[HSE06+D3] perovskite KZnF3 [Pm-3m]: calculated minimum vertical gap between the valence and conduction bands = 8.11 eV, density ρ = 4.06 g/cm³, E_compound − E_competing phases = -22 meV/atom; vs experimental value: density = 4.02 g/cm³ (perovskite)